We ran r²SCAN+rVV10 on rescaled r²SCAN geometries on interstitial N in V2AlC (space group P63/mmc) (under 1 bar each of NH3 and H2, if no compound forms) (remark: not checked against measurements; beyond the dilute limit, so only a formal value) and found that its log₁₀ solubility of N (N/host atomic ratio) at 100 °C is 3.6, its log₁₀ solubility of N (N/host atomic ratio) at 400 °C is 2.2 and its log₁₀ solubility of N (N/host atomic ratio) at 800 °C is 1.8.
We ran PBEsol on rescaled r²SCAN geometries on N_i in Ag (space group Fm-3m) (N2 partial pressure of 1 bar, provided no compound precipitates) (remark: the same calculation in r2SCAN missed its lab check on heats of solution) and found that its log₁₀ solubility of N (N/host atomic ratio) at 100 °C is -43.5, its log₁₀ solubility of N (N/host atomic ratio) at 400 °C is -25.9 and its log₁₀ solubility of N (N/host atomic ratio) at 800 °C is -17.7.
When N_i in Au (space group Fm-3m) (N2 partial pressure of 1 bar, provided no compound precipitates) is calculated with PBEsol on rescaled r²SCAN geometries (remark: the same calculation in r2SCAN missed its lab check on heats of solution), the log₁₀ solubility of N (N/host atomic ratio) at 100 °C is -53.2, the log₁₀ solubility of N (N/host atomic ratio) at 400 °C is -31.3 and the log₁₀ solubility of N (N/host atomic ratio) at 800 °C is -21.1.